Calculated properties

Q: What does r2SCAN give for Ba3LaInW2O12 [R3m]?
A: The m_h (∥ ab) is 3.7 m_0 and the hole effective mass along the c axis is 3.9 m_0.

Task: estimate the r2SCAN result for Ba3Ag4 [C2/m].
Answer: nearest-neighbour spacing d(Ag–Ag) 2.80 Å and distance between the nearest barium and silver atoms 3.45 Å

Q: What does r2SCAN give for Gd2Mo4O15 [P-1]?
A: The Curie-Weiss temperature θ_CW is -0.96 K.

Q: What does r2SCAN+U give for Cd2PdNpO6 [C2/m]?
A: The calculated energy gap is 1.2 eV.